Formula & Symmetry & Functional & Result \\
\hline
Li4NI & P4/nmm & M08-HX & calculated VBM–CBM gap 3.27 eV \\
CaHfPb2O6 & F-43m & r²SCAN & calculated minimum direct band gap 3.185 eV \\